clean (10-10) surface of GaN, surface N atom (bonded to 3 Ga, and to Cl of the adsorbate; level with the adsorbate-free surface's top heavy atom) beside reacted Cl2 (split into Cl (on N) and Cl (on Ga)), coverage 1.01 × 10¹⁴ cm⁻² | r²SCAN on r²SCAN+rVV10 geometries (remark: other products may be lower; less sure, as electrons probably drifted into a level that the hole pulls down) | final-state partial charge on N from Bader analysis, including the charge of the core hole -1.00 e
β-Si<sub>3</sub>N<sub>4</sub>, Hf-B pair (Hf<sub>Si</sub>–B<sub>Si</sub>), q = -1 | r²SCAN | Bader effective charge of an individual N atom at a distance of 1.0 Å from the defect center -2.06 e | Bader effective charge of an individual N atom at a distance of 1.7 Å from the defect center -2.21 e | average Bader charge of 2 N atoms 2.6 Å from the defect center -2.26 e | Bader effective charge of an individual Si atom at a distance of 2.7 Å from the defect center 3.08 e | average Bader charge of 2 N atoms 2.7 Å from the defect center -2.14 e | average Bader charge of 2 Si atoms 3.1 Å from the defect center 3.07 e
wurtzite AlN (P6<sub>3</sub>mc), Mg-Ge pair (Mg<sub>Al</sub>–Ge<sub>Al</sub>), q = 0 | r²SCAN | Bader effective charge of an individual N atom at a distance of 1.1 Å from the defect center -2.10 e | Bader effective charge of an individual N atom at a distance of 2.4 Å from the defect center -2.15 e | Bader charge of one N atom 2.5 Å from the defect center (lower value of the 2 types at that distance) -2.38 e | N QTAIM charge (single atom, 2.5 Å from the defect centre, higher-valued of 2 site types there) -2.15 e | Bader effective charge of an individual N atom at a distance of 2.6 Å from the defect center -2.39 e | Bader effective charge of an individual Al atom at a distance of 2.7 Å from the defect center 2.41 e
bare m-HfO<sub>2</sub>(001) surface, N atom (bonded to 2 C and Si) of intact adsorbed SiMe2(NMe2)2, coverage 0.95 × 10¹⁴ cm⁻² | r²SCAN on r²SCAN+rVV10 geometries (remark: the surface is metastable, as it has a lower form; a bond of the surface opens) | ground-state Bader charge of N -1.59 e | final-state partial charge on N from Bader analysis, including the charge of the core hole -1.33 e | number of electrons gained by the adsorbate on core-hole formation from Bader analysis, which overestimates the charge transfer 0.10